DFT results

At the PBEsol+U level, ErSF (P4/nmm) (remark: not the ground state) shows a DOS near EF (about ±0.2 eV) of 1.586 states/eV per atom, a degree of spin polarisation around EF of -84.02 % and a largest local magnetic moment (spin contribution) of 2.698 μ_B.
At the DFT (r2SCAN) level, ZrPtSi (P63mc) shows a cell parameter a of 4.218 angstrom and a length of lattice vector c of 6.694 angstrom.
At the DFT (r2SCAN) level, a thin film exposing the (100) face of AuCu2In4 (film thickness ~11 Å, plane indexed on the ordered lattice) shows an E_vac − EF of 4.27 eV.
According to DFT (PBEsol), the HfTi2MoN4 (11-20) surface (#164) (t_film = 5.9 Å) (remark: doubtful: the cells may differ in a second way, such as a distortion that only some of them made, so their differences needn't come from the stated change) has an E_vac − EF of 3.43 eV.
At the vdW-DF-cx level, Pd3In (#221) shows a DOS near EF (about ±0.4 eV) of 0.742 states/eV per atom.
According to PBEsol+D3, the (10-11) surface of MgBe2N2 (P-3m1) (13.6 Å film) has an electron affinity (EA) of 1.00 eV.
According to DFT (PBEsol), MgHgS2 (#8) has an effective mass of electrons of 0.16 mₑ.
According to DFT (PBEsol), the (11-20) surface of Nb3MoAl2C2 (P3m1) (7.7 Å film) has an E_vac − EF of 3.73 eV.